Computed values

Compound	Case	Theory	Remark	Result
hydroxylated (-111) surface of monoclinic HfO2 with terminal and bridging OH coverages of 2.3 and 2.3 nm⁻², respectively	reaction MoOCl4 → MoOCl3* + Cl*, surface cell area 1.31 nm²	rev-vdW-DF2//r2SCAN+rVV10	r2SCAN+rVV10 missed its lab check on barriers; a higher saddle may lie on the way; a lower path may exist; includes a surface proton's move; other bonds change too; the adsorbed molecule has a nearly broken bond	activation barrier (from the adsorbed state) 0.53 eV
clean (111) facet of Cu	reaction [C2H4S2]H* + HfCl4 → [C2H4S2]HfCl3* + HCl at a full inhibitor layer of 1,2-ethanedithiol (bound by ethanedithiol → C2H5S2* + ½ H2; 6.1 per nm²), less one molecule per cell,, A = 1.48 nm², P = 10 Pa	transition-state theory on optB88-vdW//r2SCAN+rVV10	not checked against measurements; from a constrained structure, not a true saddle; the products lie above the transition state; the reference layer relaxed to a lower form; the separated products may be too high; with estimated vibrations	log10 of the net rate per site in s⁻¹, ignoring competing reactions (150 °C) -1.4; log10 of the net rate per site in s⁻¹, ignoring competing reactions (250 °C) 0.6; log10 of the net rate per site in s⁻¹, ignoring competing reactions (350 °C) 0.8